First-principles data

At the r²SCAN+rVV10 level, Sr3LaSbTe2Se [R3m] shows a shear modulus μ of 26 GPa and a Young's modulus of elasticity of 65 GPa. According to r²SCAN, InIr3N [Pm-3m] has a density of 16.61 g/cm^3, an atomisation energy per atom of 5.20 eV per atom and a density of states at the Fermi level of 0.926 per eV per atom.